DFT results

When a (001)-oriented surface of Co1 Ti2 (I4/mmm) (slab thickness = 9.5 Å) is calculated with PBEsol (remark: doubtful), the magnetization M is 0.00 Bohr magnetons per atom. When Np1 Pd2 Si2 (I4/mmm) is calculated with PBEsol+SOC (remark: not the ground state), the magnetization M is 0.65 Bohr magnetons per atom. We ran WC on rutile VO2 (P42/mnm) and found that its magnetization M is 0.33 Bohr magnetons per atom. We ran PBEsol on CePd2Al7In (Cm) and found that its magnetization M is 0.06 Bohr magnetons per atom. When a (101)-oriented surface of tetragonal Fe2B (I4/mcm) (slab thickness = 4.8 Å) is calculated with MS2, the magnetization M is 1.57 Bohr magnetons per atom. We ran r2SCAN on a (010)-oriented surface of Fe1 Mn1 S3 (P21/m) (slab thickness = 8.1 Å) and found that its magnetization M is 1.32 Bohr magnetons per atom. When a sheet of Ca2MnBr6 (C2/m) (1 layer) is calculated with rVV10, the magnetization M is 0.56 Bohr magnetons per atom. When a (001)-oriented surface of F8 Ni1 Y2 (C2/m) (slab thickness = 8.6 Å) is calculated with HSE06, the magnetization M is 0.18 Bohr magnetons per atom. When Pd2Ni3 (Pm) is calculated with HISS (remark: doubtful: the cells may be in different spin or electronic states, so their differences needn't come from the stated change), the magnetization M is 0.76 Bohr magnetons per atom. We ran r2SCAN on Br6 Li2 U1 (C2/m) and found that its magnetization M is 0.22 Bohr magnetons per atom. We ran PBEsol on Cl6 Li1 Rb2 Ti1 (P-3m1) and found that its magnetization M is 0.10 Bohr magnetons per atom. When a (11-20)-oriented surface of As1 N2 U2 (P-3m1) (slab thickness = 3.8 Å) is calculated with optB86b-vdW+SOC (remark: doubtful: the cells may be in different spin or electronic states, so their differences needn't come from the stated change), the magnetization M is 0.47 Bohr magnetons per atom. When a (010)-oriented surface of Ca1 Ir1 O4 (P21/c) (slab thickness = 5.1 Å) is calculated with HSE06, the magnetization M is 0.17 Bohr magnetons per atom. We ran r2SCAN on a (100)-oriented surface of Ag3 Co1 Cu2 (C2/m) (slab thickness = 4.1 Å) and found that its magnetization M is 0.32 Bohr magnetons per atom. When a (100)-oriented surface of Mg1 O6 Rh1 Sr2 (I4/m) (slab thickness = 11.0 Å) is calculated with HSE06 (remark: not the ground state), the magnetization M is 0.30 Bohr magnetons per atom. We ran optB88-vdW on a (0001)-oriented surface of Co4 Fe1 (R-3m) (slab thickness = 4.0 Å) and found that its magnetization M is 1.97 Bohr magnetons per atom. When the (10-10) surface of PdNi3 (R-3m) (4.4 Å film) is calculated with PBEsol, the magnetization M is 0.63 Bohr magnetons per atom. When a 2D form of Hf2 Se3 Te3 V1 (Cm) (2L) is calculated with vdW-DF-cx, the magnetization M is 0.16 Bohr magnetons per atom. We ran r2SCAN+rVV10 on Ba1 F4 Mn1 (Cmc21) (remark: not the ground state) and found that its magnetization M is 0.83 Bohr magnetons per atom. We ran PBEsol on a (010)-oriented surface of Fe1 Ge1 Ta1 (Pnma) (slab thickness = 3.8 Å) and found that its magnetization M is 0.30 Bohr magnetons per atom. We ran HSE06 on a (110)-oriented surface of Fe3 Ge1 (Fm-3m) (slab thickness = 6.0 Å) and found that its magnetization M is 2.23 Bohr magnetons per atom. When Fe2Pd6Ag (C2/m) is calculated with r2SCAN, the magnetization M is 0.91 Bohr magnetons per atom. When a (110)-oriented surface of Heusler Rh2NiSn (slab thickness = 4.3 Å) is calculated with HSE12, the magnetization M is 0.57 Bohr magnetons per atom. We ran PBEsol on the (010) surface of Hf2Co4Ga3 (C2/m) (6.4 Å film) (remark: doubtful) and found that its magnetization M is 0.05 Bohr magnetons per atom. We ran PBEsol+SOC on a (110)-oriented surface of Cr1 Pd3 Ti4 (P4/mmm) (slab thickness = 4.1 Å) and found that its magnetization M is 0.14 Bohr magnetons per atom. When a film with its surfaces parallel to the (10-10) planes of Cu6 La2 Sr1 (~13 Å thick ({11-20} of the parent hexagonal lattice), outermost Cu replaced by Li) is calculated with WC, the magnetization M is 0.00 Bohr magnetons per atom. We ran HSEsol on the (100) surface of KNaEuNbO5 (P4/nmm) (5.6 Å film) and found that its magnetization M is 0.67 Bohr magnetons per atom. We ran HSE06 on a film with its surfaces parallel to the (001) planes of Al3 Fe4 (approximately 10 Å thick, {100} in cubic notation, with silicon replacing the outermost aluminum) and found that its magnetization M is 1.55 Bohr magnetons per atom. When a (11-20)-oriented surface of Ag1 Al1 Co2 (P3m1) (slab thickness = 8.1 Å) is calculated with v2-sregTM, the magnetization M is 0.86 Bohr magnetons per atom. When the (110) surface of Ti2MnFe (Fm-3m) (4.1 Å film) is calculated with rev-vdW-DF2+SOC (remark: doubtful), the magnetization M is 0.56 Bohr magnetons per atom. When a (110)-oriented surface of Heusler Ni2MnSn (Fm-3m) (slab thickness = 6.3 Å) is calculated with r2SCAN, the magnetization M is 1.19 Bohr magnetons per atom. We ran r2SCAN on the (100) surface of AgMnO2 (C2/m) (10.7 Å film) (remark: not the ground state) and found that its magnetization M is 1.00 Bohr magnetons per atom.